r2SCAN meta-GGA gives Ga2Na2GeS6 in Fdd2 a hole Frohlich coupling of 2.77, a hole polaron binding of 82 meV, a hole polaron mass of 1.9 m_e and a mean longitudinal polar phonon of 29 meV.
r2SCAN+rVV10 and r2SCAN predicts that Sn2WO5 in P21/c has a hole Frohlich coupling of 4.42, a hole polaron binding of 231 meV and a mean longitudinal polar phonon of 50 meV.